Computed values

- MnCoGa in I4mm, (103) surface: r2SCAN surface energy 1.8 J/m2
- MnNi₇As₂ in I4/mmm, No. 139, (102) surface: r2SCAN surface energy 1.6 J/m2
- Fm-3m TiC(100) on I-42d CuPN2(101): r2SCAN+rVV10 (remark: this method failed a lab check: work of separation) work of separation 2.46 J/m²
- Fm-3m TaC(100) on I4/mmm BaO2(001): r2SCAN+rVV10 shortest distance across 1.78 Å, interface dipole 0.711 eV